DFT results

We ran harmonic transition-state theory on RPBE//rev-vdW-DF2 on the reaction SiH3CH3* → CH3* + SiH3* on Si-terminated tetragonal MoSi2(112) precovered with 4.0 N(CH3)2 per nm² (1.24 nm² cell) (remark: the barrier may be too low, as DFT didn't follow the whole path) and found that its log10(reaction probability per collision from the gas) at 300 °C, site blocking by the layer ignored is -23.2.
When the reaction Ni(CH2CHCH2)(Cp)* → Ni(cyclo[CCHCHCHCH])(CH2CHCH2)* + H* on Ni-terminated δ-Ni2Si(100) (axes b < a < c) precovered with 2.9 N(CH3)2 per nm² (1.05 nm² surface supercell) is calculated with harmonic transition-state theory on optB88-vdW//rev-vdW-DF2 (remark: the same calculation in rev-vdW-DF2 missed its lab check on clean surfaces' barriers; the layer rearranges into a higher form than its reference, and a lower one may exist; may be too fast, as any rise to the separated fragments isn't counted), the log10(reaction probability per collision from the gas) at 300 °C, site blocking by the layer ignored is -1.6.
We ran harmonic transition-state theory on optB88-vdW//rev-vdW-DF2 on the decomposition of *HCOOH to *HCO and *OH on CO-modified Mo(321) (CO coverage 9.0 nm⁻²) (1.11 nm² surface supercell) (remark: the same calculation in rev-vdW-DF2 missed its lab check on clean surfaces' barriers; the layer has a lower arrangement that the search missed; the barrier may be too high, as the path starts above the reactants' lowest state; the layer rearranges into a higher form than its reference, and a lower one may exist; the search may have missed a lower arrangement of the layer; any barrier to entering the layer is left out) and found that its log10(reaction probability per collision from the gas) at 300 °C, site blocking by the layer ignored is 0.0.
We ran harmonic transition-state theory on r2SCAN+rVV10//rev-vdW-DF2 on the reaction CH3CH(CH3)OH* → CH3CH(CH2)OH* + H* on Ru(0001) precovered with 2.0 CH2CHCHCH2 per nm² (1.02 nm² cell) (remark: the same calculation in rev-vdW-DF2 missed its lab check on clean surfaces' barriers; any barrier to entering the layer is left out; may be too fast, as any rise to the separated fragments isn't counted) and found that its log10(reaction probability per collision from the gas) at 300 °C, site blocking by the layer ignored is -3.1.